Simulation summary

At the hybrid DFT (HSE06) level, the (11-20) surface of VHfNbC3 (P3m1) (9.4 Å film) shows a workfunction of 3.61 eV.